Computed values

According to PBEsol on r²SCAN+rVV10 geometries, a free-standing (111) film of 5 cation layers cut from monoclinic (P21/c) Hf0.5Zr0.5O2 (Hf and Zr in alternate planes, with 1 × (3 O replaced by 2 N) on each face per 49 Å² cell) (remark: not checked against measurements) has a magnitude of the vacuum-level offset between the two faces of 0.04 eV.